GaAlB₃N₅ (space group R3m, No. 160) by r2SCAN+D4 → formation energy -0.92 eV per atom
LaInS₂ (space group R-3m, No. 166) by DFT (LDA) → calculated band gap 0.17 eV
Al₆P₅As (space group C222, No. 21), uniaxially strained by +1.6% along [010] by WC → calculated band gap 1.29 eV
CaSc2ZrO6 (space group R3), +2.4% shear strain between [11-20] and [0001] by DFT-PBEsol → static dielectric constant 18.7
Na₂NiO₂ (space group P-3m1, No. 164) by vdW-DF (remark: without LO-TO splitting) → highest zone-center phonon 402 cm⁻¹
ZrCdGa₂ (space group P4/mmm, No. 123) by DFT-r2SCAN → density 7.813 g/cm³, mean distance to the nearest neighbour 2.930 Å, lattice constant a 4.253 Å, lattice constant c 4.031 Å, mean distance from the Zr site to its 12 nearest neighbours 2.956 Å
MgCdPt2O6 (space group R3), on the lattice of MgZnPt2O6 by vdW-DF3-opt1 → calculated band gap 1.15 eV
Ba2N2H (space group C2/c) by PET-OMat-S (machine-learned potential) (remark: without LO-TO splitting) → highest zone-center phonon 1327 cm⁻¹
Hf₂PbSiO₈ (space group Cmm2, No. 35) by DFT-PBEsol → transverse speed of sound in a polycrystal 3.381 km/s, elastic Debye temperature 496.6 K
CoPtF6 (space group R-3), +0.8% biaxial strain in the (10-10) plane by SevenNet-l3i5 (machine-learned potential) (remark: without LO-TO splitting) → highest zone-center phonon 567 cm⁻¹
La₂Rh₂Ag (space group P2/m, No. 10), +2.4% equibiaxial strain in (001) by r2SCAN+SOC → density of states within about 0.2 eV of the Fermi level 0.587 states/eV per atom
AlZrZn₂ (space group Amm2, No. 38) by DFT-PBEsol → formation energy -0.19 eV per atom